With PBEsol+SOC, we obtain for the HfMgSb(001) surface (space group P4/nmm, no. 129) (22.0 Å thick film) a density of states N(E) averaged over approximately EF ± 0.2 eV of 0.326 states/eV per atom.

With PET-MAD-S 1.6 (machine-learned potential), we obtain for the Rh₃Zr₃Hf₂(100) surface (space group Immm, no. 71) (5.1 Å thick film) a surface formation energy of 2.4 J m-2.

Calculations on the Sc₃S₂(11-20) surface (space group R-3m, no. 166) (3.6 Å thick film) with DFT (PBEsol) yield a work function Φ of 3.2 eV.

Calculations on the Al₂CaSe₄(100) surface (space group I422, no. 97) (3.7 Å thick film) with hybrid DFT (HSE06) yield an average distance from each atom to its closest neighbor of 2.493 Å, a slab thickness between the outermost nuclei of 2.342 Å and a closest atom–atom distance of 2.398 Å.

With optB88-vdW, we obtain for Cr(Ni) in γ-Ni (on 1 of 27 sublattice sites) (remark: doubtful: it includes the strain energy of another functional's geometry) a substitution energy of 0.1 eV.

With DFT (PBEsol), we obtain for Pb(Ag) (next to 10 Ag and 2 Sn) in SnAg₈ (space group I4/mmm, no. 139) (on 1 of 24 sublattice sites) a density of states N(E) averaged over approximately EF ± 0.4 eV of 0.274 states/eV per atom.

Calculations on Bi(Ta) in RuMoTaTi (space group F-43m, no. 216) (on 1 of 8 sublattice sites) with DFT (PBEsol) yield a density of states N(E) averaged over approximately EF ± 0.4 eV of 0.724 states/eV per atom.

Calculations on the Pd₂PtLa₂(010) surface (space group Immm, no. 71) (13.3 Å thick film) with DFT (PBEsol) yield a work function Φ of 3.6 eV.

With DFT (r2SCAN), we obtain for the (100) surface of Ti3MoIr2 (space group Cmmm) (4.4 Å film) an average distance from each atom to its closest neighbor of 2.590 Å, a slab thickness between the outermost nuclei of 2.458 Å and a closest atom–atom distance of 2.554 Å.

With DFT (PBEsol), we obtain for NbRu2NiAl2 (space group Amm2) a formation energy per atom of -0.5 eV per atom.

With BLYP, we obtain for Ba₂Se₃ (space group Cmc2₁, no. 36) a calculated largest energy gap near the Fermi level of 1.644 eV and a calculated energy separation between the highest filled and lowest empty states of 1.644 eV.

With optB88-vdW, we obtain for Zr(Ta) in TaSiC₂ (space group P-4m2, no. 115) (on 1 of 8 sublattice sites) a density of states N(E) averaged over approximately EF ± 0.4 eV of 0.266 states/eV per atom.

Calculations on neutral Nb(Ru) (4-fold site) in Ru₅Nb₃B₂ (space group P4/mbm, no. 127) (relative to the pure elements, supercell of 40 atoms) with hybrid DFT (HSE06) (remark: doubtful: it includes the strain energy of another functional's geometry) yield a formation energy of 2.4 eV.

With DFT-LDA, we obtain for the Al₂AsBi(110) surface (space group I-42d, no. 122) (4.3 Å thick film) a surface formation energy of 0.6 J m-2.

Calculations on Pd₃Pt₃Y₂ (space group Pmmm, no. 47) with vdW-DF2 yield a density of states N(E) averaged over approximately EF ± 0.4 eV of 0.640 states/eV per atom.

With r²SCAN+SOC, we obtain for Cu(Pt) (site 3 of 4) in In₂Pt₉Mo (space group P4/mmm, no. 123) (on 1 of 18 sublattice sites) a density of states N(E) averaged over approximately EF ± 0.4 eV of 0.547 states/eV per atom.

With HSE12, we obtain for the (110) surface of ScPdIn2 (space group C2/m) (6.7 Å film) (remark: doubtful) a density of states N(E) averaged over approximately EF ± 0.2 eV of 0.590 states/eV per atom.

Calculations on neutral V(Ta) in Pt₂TaSSe₅ (space group Cm, no. 8) (relative to the pure elements, supercell of 36 atoms) with r²SCAN+rVV10 yield a formation energy of 2.4 eV.

With BEEF-vdW, we obtain for the Pb₅Se₄Te(010) surface (space group Immm, no. 71) (9.3 Å thick film) (remark: doubtful: it includes the strain energy of another functional's geometry) a surface formation energy of 0.3 J m-2.

With HSE06+D3, we obtain for a sheet of HBiSe₂O₆ (space group Cc, no. 9) (2 monolayers) a geometric thickness (center to center of the outermost atoms) of 12.42 Å and an average layer-to-layer distance of 7.403 Å.

With DFT (r2SCAN), we obtain for Ga(Si) in a sheet of InSiTe₃ (on 1 of 6 sublattice sites) a total magnetization of the cell of 0.989 Bohr magnetons and a largest local magnetic moment (spin contribution) of 0.047 Bohr magnetons.

Calculations on Fe(Ge) (3-fold site) in ZrGe₂N₄ (space group R3m, no. 160) (on 1 of 8 sublattice sites) with TPSS (remark: doubtful: it includes the strain energy of another functional's geometry) yield a substitution energy of 1.5 eV.

With GW (G₀W₀@r²SCAN), we obtain for ZrRb₂Br₆ (space group Fm-3m, no. 225) a calculated smallest valence-to-conduction band gap at the same k-point of 5.138 eV.

Calculations on Mn substituting for Ni in Ca2Rh3Ni (space group R-3m) (1 in 4) with DFT (r2SCAN) yield a density of states N(E) averaged over approximately EF ± 0.4 eV of 0.707 states/eV per atom, a spin polarization near EF of 27.66 %, a total magnetization of the cell of 0.163 Bohr magnetons and a largest local magnetic moment (spin contribution) of 3.768 Bohr magnetons.